[r2SCAN+U] O24P6Sb2TiV3 [P1, no. 1]: bulk modulus = 83 GPa
[DFT (r2SCAN)] H6Li4Os [R-3c, no. 167]: bulk modulus = 19 GPa
[DFT (r2SCAN)] La3Mg3Au2In [P-62m]: bulk modulus = 55 GPa
[DFT (r2SCAN)] Al2AuPtZr2 [P-6m2, no. 187]: bulk modulus = 145 GPa
[DFT (r2SCAN)] Ca5FSn3 [I4/mcm, no. 140]: bulk modulus = 42 GPa
[DFT (r2SCAN)] B2Co3Zr [P6/mmm, no. 191]: bulk modulus = 263 GPa
[DFT (r2SCAN)] Rh8Sb2Sn [Immm, no. 71]: bulk modulus = 197 GPa
[DFT (r2SCAN)] O9Se3Te [Cc, no. 9]: bulk modulus = 22 GPa